DFT results

We ran r²SCAN+U on Al1 Cr1 O6 Sb1 (space group No. 102) and found that its electron density of states mass is 9.6 m_e, its effective density of conduction states at 300 K is 7.5e+20 per cm³, its distance to the next conduction band of its spin is 0.00 eV, its hole mass is 2.0 m_e, its hole density of states mass is 1.8 m_e and its effective density of valence states at 300 K is 5.8e+19 per cm³.

We ran r2SCAN on Sc5CoBi2 (space group Pbam) and found that its mean Bader basin volume (Sc) is 13.7 Å³, its mean Bader basin volume (Co) is 33.3 Å³ and its mean Bader basin volume (Bi) is 40.9 Å³.

We ran r2SCAN on K<sub>2</sub>ZnP<sub>4</sub>O<sub>12</sub> (space group Cc, monoclinic) and found that its r2SCAN gap without the coupling is 5.79 eV.

When Rb<sub>3</sub>Pa<sub>2</sub>PuO<sub>9</sub> (space group P-3m1, trigonal) is calculated with r2SCAN, the effective density of valence states at 300 K is 1.1e+21 per cm³, the distance to the next valence band of its spin is 0.00 eV and the distance to the valence top of the other spin is 0.61 eV.

We ran r2SCAN on Mg<sub>5</sub>SeS<sub>4</sub> (space group I4/mmm, tetragonal) and found that its calculated least direct gap is 3.36 eV.

We ran r²SCAN+rVV10 on C<sub>12</sub>H<sub>21</sub>ClO<sub>3</sub>Sn<sub>2</sub> (space group P-1, triclinic) and found that its energy of formation is -0.29 eV/atom.

When Mg<sub>2</sub>PdGa<sub>3</sub> (space group P6<sub>3</sub>/mmc, hexagonal) is calculated with r2SCAN, the states at the Fermi level is 0.23 per eV per atom.

We ran r2SCAN on MnRh6Ga5 (space group Cmmm) and found that its bulk modulus is 208 GPa.

When Sr<sub>2</sub>EuTl<sub>3</sub> (space group P4/mmm, tetragonal) is calculated with r2SCAN, the calculated band gap is 0.00 eV.

When CaZr<sub>4</sub>S<sub>8</sub> (space group C2/m, monoclinic) is calculated with r2SCAN, the bulk modulus is 45 GPa.

When Ac2Ni2Br (space group R-3m) is calculated with r²SCAN+rVV10, the electrons per atom (filled shells, Br 4p) is 5.3 and the band centre from the Fermi level (filled shells, Br 4p) is -5.80 eV.

When Sc<sub>2</sub>SeS (space group R-3m, rhombohedral) is calculated with HSE06, the calculated band gap is 0.00 eV.

When TlAgInBr<sub>5</sub> (space group C2/c, monoclinic) is calculated with r²SCAN+rVV10, the band centre from the valence band top (filled shells, In 5s) is -6.96 eV, the electrons per atom (filled shells, In 5p) is 1.4, the electrons per atom (filled shells, Br 4p) is 5.4 and the band centre from the valence band top (filled shells, Br 4p) is -2.56 eV.

We ran r2SCAN on Ba<sub>3</sub>Ag<sub>2</sub>Zn<sub>4</sub> (space group C2/m, monoclinic) and found that its unscreened plasma energy of free electrons is 3.92 eV, its least unscreened plasma energy over polarisations is 3.46 eV, its lowest plasmon is 7.57 eV, its plasmonic quality −ε1/ε2 at 633 nm is 1.2, its sunlight absorbed by an opaque piece is 31 % and its daylight through a 10 nm film is 46 %.

When Gd<sub>2</sub>SiO<sub>4</sub>Te (space group Pbcm, orthorhombic) is calculated with r²SCAN shifted to the HSE06 gap, the refractive index at 589 nm (along a) is 2.44, the refractive index at 589 nm (along b) is 2.45 and the refractive index at 589 nm (along c) is 2.37.

When Mg<sub>2</sub>CoGa (space group P6<sub>3</sub>/mmc, hexagonal) is calculated with r2SCAN, the plasma frequency is 2.83 eV, the rms Fermi velocity is 3.27 ×10⁵ m/s, the resistivity times mean free path is 22.2 ×10⁻¹⁶ Ω m², the lowest plasma frequency is 1.82 eV, the highest plasma frequency is 3.22 eV and the resistivity times mean free path along best axis is 18.4 ×10⁻¹⁶ Ω m².